Computed values

At the GGA-PBEsol level, LaSi2SrZn2 (Pmma, No. 51) shows a volume of 22.3 A^3/atom.
At the MACE-MPA-0 (machine-learned potential) level, ordered Sn0.1875Ge0.4375Si0.375 (R3m, No. 160) shows a G_VRH of 32.69 GPa, a polycrystalline Young's modulus (Hill) of 84.72 GPa, a C11 of 114.3 GPa, a C12 of 44.59 GPa, a C13 of 43.98 GPa and a C33 of 128.9 GPa.
At the HSE level, BiCl4Cu2S2Sb (Amm2, No. 38) shows an E_onset (α = 10 μm⁻¹) of 2.372 eV, a reflectance (589 nm) of 25.61 %, an optical constant n at 589 nm of 3.031, an imaginary part of the refractive index at 589 nm of 0.224, an optical constant n at 193 nm of 2.488 and an imaginary part of the refractive index at 193 nm of 2.064.
At the HSE level, CrTa8 (I4/mmm, No. 139) shows a mean density of states in a window of roughly ±0.2 eV centred on EF of 0.993 states/eV per atom.
At the r²SCAN level, SrMg6Al2 (P4/mmm) shows an E_form of -0.08 eV atom⁻¹.
According to DFT-LDA, Al2B5GaN8 (P3m1, No. 156) has a mean density of states in a window of roughly ±0.4 eV centred on EF of 0.083 states/eV per atom.
At the GGA-PBEsol level, Nb3VSe8 (P-6m2) shows a total magnetic moment per atom of 0.08 μB per atom.
According to GGA-PBEsol, Ba2LuBiO6 (C2/m) (remark: without LO-TO splitting) has a highest optical phonon frequency at Γ of 663 cm-1.